Simulation summary

PBEsol run on Ag4CuNiAl2Te8 (C2) finished: formation energy = -0.11 eV/atom
PBEsol run on ordered Si₀.₁₂₅Ge₀.₈₇₅N₂ (R3̄, #148) finished: formation energy = -0.05 eV/atom
r2SCAN run on Ga₂AlAsTe₂S (Cm, #8) finished: formation energy = -0.58 eV/atom
LDA run on MoRuAl (I4mm, #107) (remark: doubtful: it includes the strain energy of another functional's geometry) finished: formation energy = -0.37 eV/atom
PBEsol run on ZrNbN (P4/nmm, #129) finished: formation energy = -1.25 eV/atom
PBEsol run on Cd₂Hg₈S₅Se₅ (Cm, #8) finished: formation energy = -0.27 eV/atom
PET-OMat-S (machine-learned potential) run on Mn₅Si (P6̄2m, #189) finished: formation energy = -0.19 eV/atom
PET-MAD-S 1.6 (machine-learned potential) run on PtTe₅ (Cmmm, #65) finished: formation energy = -0.16 eV/atom
HSE06 run on CaMgCu (P4/nmm, #129) finished: formation energy = -0.09 eV/atom
OFR2 run on ordered Hf₀.₇₅Zr₀.₂₅N (C2/c, #15) (remark: doubtful: it includes the strain energy of another functional's geometry) finished: formation energy = -1.99 eV/atom
r2SCAN run on Co₅Pt₂ (C2/m, #12) finished: formation energy = -0.09 eV/atom
OFR2 run on Mg3Lu4Co2 (P2/m) (remark: doubtful: it includes the strain energy of another functional's geometry) finished: formation energy = -0.14 eV/atom